Computed values

| formula | space group | case | method | result |
|---|---|---|---|---|
| Zn2Ge | Fm-3m | - | r²SCAN+D3(BJ)-ATM | average volume per atom 17.4 Å^3/atom |
| Ag2GeTe2Se | Cmc21 | constrained to the Ag2GeTe2S lattice | DFT (r2SCAN) | minimum optical phonon frequency ω_min at the Γ point (imaginary modes negative) 12.28 cm⁻¹ |